First-principles data

Compound; Case; Functional; Remark; net atomic charge of Cd from Bader analysis, defect charge state +3 [e]
hafnon (hafnium(IV) silicate); cadmium-on-silicon substitution; r²SCAN; this charge state isn't settled; 1.28